Calculated properties

Within r²SCAN+rVV10 with HSE06 band edges, single-layer ZrSe2 in contact with VTe2 (remark: this method failed a lab check: a barrier's change between two contacts, against spectra) is found to have an Ec − EF at the interface of 0.265 eV and an EF − Ev at the interface of 0.777 eV.

Within r²SCAN+rVV10 with HSE06 band edges, a TiAlN2(110) [rock salt (100)]/B6O(10-11) Schottky contact (remark: this method failed a lab check: a barrier's change between two metals on one substrate) is found to have an Ec − EF at the interface of 1.86 eV and an EF − Ev at the interface of 0.942 eV.

Experimentally, W on SiO2 (amorphous) has a Schottky barrier for electrons of 3.6 eV (film). a bcc W(100)/SiO2(100) (I-42d) Schottky contact, lattice match 4 was studied in r²SCAN+rVV10 with HSE06 band edges (remark: this method failed a lab check: a barrier's change between two metals on one substrate), where its Ec − EF at the interface equals 2.94 eV and its EF − Ev at the interface equals 4.89 eV.

Fm-3m Au(111) on R-3m KLaO2(0001) was studied in r²SCAN+rVV10 with HSE06 band edges (remark: this method failed a lab check: a barrier's change between two metals on one substrate), where its Ec − EF at the interface equals 4.43 eV and its EF − Ev at the interface equals 0.703 eV.

Within r²SCAN+rVV10 with HSE06 band edges, a Cu2SnTe3(101)/Ge2As2Te5(0001) Schottky contact (remark: this method failed a lab check: a barrier's change between two metals on one substrate) is found to have an Ec − EF at the interface of 0.200 eV and an EF − Ev at the interface of 0.252 eV.

a NbGa3(112)/CaSb2O6(10-12) Schottky contact was studied in r²SCAN+rVV10 with HSE06 band edges (remark: this method failed a lab check: a barrier's change between two metals on one substrate), where its Ec − EF at the interface equals 0.551 eV and its EF − Ev at the interface equals 4.25 eV.

Hf on ZnS(001) was studied in r²SCAN with HSE06 band edges (remark: this method failed a lab check: a barrier's change between two contacts on one III–V crystal; this method failed a lab check: a barrier's change between two nitrides or other such compounds on Si or Ge), where its Ec − EF at the interface equals 1.15 eV and its EF − Ev at the interface equals 2.21 eV.

a Zn(0001)/Ar(111) Schottky contact was studied in r²SCAN+rVV10 with HSE06 band edges (remark: this method failed a lab check: a barrier's change between two metals on one substrate), where its Ec − EF at the interface equals 3.65 eV and its EF − Ev at the interface equals 6.76 eV.

a Pt(100)/Ba3In2O6(001) Schottky contact was studied in r²SCAN+rVV10 with HSE06 band edges (remark: this method failed a lab check: a barrier's change between two metals on one substrate), where its Ec − EF at the interface equals 0.130 eV and its EF − Ev at the interface equals 1.99 eV.

Fm-3m ZrN(100) on Fm-3m LiI(100) was studied in r²SCAN+rVV10 with HSE06 band edges (remark: this method failed a lab check: a barrier's change between two metals on one substrate), where its Ec − EF at the interface equals 1.08 eV and its EF − Ev at the interface equals 3.89 eV.

a HfC(100)/BaSnF6(10-10) Schottky contact was studied in r²SCAN+rVV10 with HSE06 band edges (remark: this method failed a lab check: a barrier's change between two metals on one substrate), where its Ec − EF at the interface equals 0.668 eV and its EF − Ev at the interface equals 7.08 eV.

the La2O3(0001) (A-type sesquioxide type)/TiN(001) interface was studied in r²SCAN+rVV10 with HSE06 band edges, where its Ec − EF at the interface equals 1.53 eV.